Calculated properties

[r²SCAN+rVV10] Pd(111) clean surface, reaction TiCl4 → TiCl3* + Cl* (dissociative adsorption), surface cell area 1.05 nm² (remark: r2SCAN+rVV10's magnetism here may be an artefact): zero-point correction to the activation barrier (from the adsorbed state) = -0.01 eV, zero-point correction to the transition-state energy (relative to the separated reactants) = -0.02 eV, zero-point correction to the adsorption energy before reaction = 0.00 eV, zero-point correction to the reaction energy (from the separated reactants to the product) = -0.01 eV
[LAK with a full core hole on r²SCAN geometries] a-In–Ga–Zn–O with cation ratio In:Ga:Zn = 2:1:3, O atom (neighbours Ga at 2.01 Å (which has 4 O), Ga at 2.01 Å (4 O), Zn at 2.06 Å (4 O), Zn at 2.14 Å (4 O); 2.21 Å from the defect) at an O vacancy (charge +2; the missing O was bonded to 1 In, 1 Ga and 2 Zn; nearest metals Zn at 2.1 Å, Zn at 2.2 Å, In at 2.4 Å, Ga at 2.5 Å and In at 3.0 Å), broadened by 1 eV, energy scale aligned to the experimental peak of ZnO (remark: not checked against measurements; a learned potential made the glass): peak cross-section of the O K-edge absorption (the only peak) = 1.78 Mb
[RPBE ΔSCF on r²SCAN+rVV10 geometries] bare Mo(110), F atom (bonded to C; F-C 1.38 Å; one of 3 alike) of intact adsorbed hexafluoroacetylacetone (enol), coverage 0.89 per nm² (remark: not checked against measurements): core-level F 1s binding-energy shift (relative to F bonded to C in gaseous Hhfac, a mean over 3 such atoms, after adding the adsorbate-free surface's work function) = -2.46 eV
[PBE0-D3(BJ)/SMD//B3LYP-D4 with no outer waters] aqueous conversion of [FeI2(H2O)4]⁺ (octahedral, sextet) to [FeI2(H2O)3]⁺ (trigonal bipyramidal, sextet), any H2O consumed or released counted as liquid water (remark: not checked against measurements): standard Gibbs energy change at 25 °C = 11.7 kJ/mol
[LAK on r²SCAN geometries] InN (P63mc) with C on 2.78% of the In sites (8.9×10²⁰ cm⁻³), periodic array of neutral dopants, at the undoped r2SCAN lattice, site symmetry m, no spin-orbit coupling (remark: the same calculation in HSE06 missed its lab check): calculated change in the band gap on doping (between the host-like band edges) = -0.108 eV
[scalar-relativistic CCSD(T)] single gas-phase pair of neutral Co and Rh atoms, lowest state found, impact parameter b = 0, vs. Ecm (remark: not checked against measurements; less sure, as one determinant describes the pair poorly): distance of closest approach (at 1 eV) = 1.686 Å, distance of closest approach (at 3 eV) = 1.612 Å, distance of closest approach (at 30 eV) = 1.253 Å
[RPBE//rev-vdW-DF2] reaction Co(iPr-dad)2* → Co(iPr-dad)* + iPr-dad* on Co/Si-terminated CoSi(100) precovered with 0.6 iPr-dad per nm², 1.56 nm² cell, iPr-dad: 1,4-diisopropyl-1,4-diazabutadiene (remark: close to its periodic image, so may depend on the cell's size; a lower path may have been missed; only an estimate, as no saddle converged; the reactant is unbound in this method, so this means little): activation barrier from the adsorbed reactant = 2.94 eV
[DFT-PBEsol] potassium-doped tetragonal Hf₀.₅Zr₀.₅O₂ (space group P42/nmc) with K on 6.25% of its cation sites and compensating vacancies on 4.69% of its O sites, zero stress, one Hf₁₅Zr₁₅K₂O₆₁ special quasirandom structure (SQS) (remark: not checked against measurements; the tetragonal cell is distorted, and is tetragonal only on average): mean optical permittivity = 5.14